{"compound": "Rb6NaSbTe", "space_group": "Imm2", "method": "DFT (r2SCAN)", "average volume per atom [Å^3/atom]": 60}
{"compound": "LaMgZn2", "space_group": "Cmcm", "method": "DFT (r2SCAN)", "maximum local magnetic moment [μ_B]": 0.13, "saturation magnetic polarisation J_s [T]": 0.06, "abs(P(E_F)) [%]": 11}
{"compound": "MgHf2Rh5B2", "space_group": "P4/mbm", "method": "DFT-PBE", "enthalpy of formation [eV/atom]": -0.8}
{"compound": "YbMg2B6", "space_group": "P6/mmm", "method": "DFT (r2SCAN)", "maximum local magnetic moment [μ_B]": 0.19, "saturation magnetic polarisation J_s [T]": 0.03, "abs(P(E_F)) [%]": 38, "energy by which FM order is favored over the best competing order [meV per magnetic atom]": 0.0}
{"compound": "CrNi4Cu2Al", "space_group": "I4/mmm", "method": "DFT-PBE", "ρ [g/cm^3]": 7.86, "signed distance to the hull of all other phases (positive above) [meV atom⁻¹]": 78, "cohesion energy [eV/atom]": 4.35, "N(E_F) [per eV per atom]": 0.62}
{"compound": "NaInPo2", "space_group": "Pna2_1", "method": "r²SCAN+rVV10", "calculated minimum direct band gap [eV]": 0.97}
{"compound": "Ca2MgNi7B2", "space_group": "R3m", "method": "DFT (r2SCAN)", "enthalpy of formation [eV/atom]": -0.1}
{"compound": "RbZn2Sb2", "space_group": "I4/mmm", "method": "r²SCAN+rVV10", "average volume per atom [Å^3/atom]": 28}